According to DFT (LDA), the (110) surface plane of Heusler Pd$_{2}$MgSb (film 11.4 angstroms in thickness) (remark: doubtful: it includes the strain energy of another functional's geometry) has an E$_{surf}$ of 1.0 J/m^2.

According to DFT-PBEsol, the (10-11) surface plane of rhombohedral RhIr$_{2}$Sc$_{4}$ (R-3m) (film 7.6 angstroms in thickness) has an E$_{surf}$ of 1.8 J/m^2.

According to DFT-HSE06, the (11-20) surface plane of trigonal TlScGeCl$_{6}$ (P312) (film 10.0 angstroms in thickness) has an E$_{surf}$ of 0.1 J/m^2.

According to DFT-PBEsol, the (100) surface plane of tetragonal SnY$_{5}$Se$_{4}$ (I4/m) (film 4.6 angstroms in thickness) has an E$_{surf}$ of 0.9 J/m^2.